DFT results

crystal & space group & method & formation energy [eV/atom] \\
\hline
CsInMo2O8 & P-3m1 & r²SCAN & -2.15 \\
AgSbOS & Pbcm & r²SCAN & -0.67 \\
Zr$_6$Co$_2$Ir & Immm & r²SCAN & -0.34 \\
Rb3U2PuS6 & C2/m & r2SCAN+rVV10 & -1.83 \\
BiAsSe & C2/m & r2SCAN+rVV10 & -0.17 \\
Bi$_2$MgMnS$_4$Br$_2$ & C2/m & r²SCAN & -0.97 \\
trieuropium tetrasulfide (Eu$_3$S$_4$) & I$\bar{4}$3d & r²SCAN & -2.19 \\
CuAuGa$_4$ & P4/mmm & r²SCAN & -0.16 \\
Ba$_2$TiSe$_4$ & P2$_1$/m & r2SCAN+rVV10 & -1.97 \\
ScMn$_6$Sn$_4$Ge$_2$ & P6/mmm & r²SCAN & -0.21 \\
ordered BaIn$_{0.5}$Ga$_{1.5}$ & Cm & r²SCAN & -0.55 \\
BaCu$_2$GeS$_4$ & I$\bar{4}$2m & r²SCAN & -0.91 \\